{"formula": "clean Mo(110)", "case": "ordered monolayer of the alkyne C20H38 (R-C≡CH → RCC* + ½ H2, R = octadecyl), 4.09 molecules/nm², 2 per cell", "xc": "BEEF-vdW on rev-vdW-DF2 geometries", "remark": "this kind of calculation missed its lab check; such changes were mostly too negative", "coating-induced work function change [eV]": -0.75}
{"formula": "clean (111) facet of Cu₂O", "case": "ordered monolayer of the amine C4H11N (R-NH2 → RNH2*, R = butyl), 3.23 molecules/nm², 1 per cell", "xc": "BEEF-vdW on rev-vdW-DF2 geometries", "remark": "this kind of calculation missed its lab check; such changes were mostly too negative; a non-stoichiometric surface may be more stable; includes a rearrangement of the surface", "Φ_coated − Φ_uncoated (step in E_vac at zero band bending) [eV]": -2.42}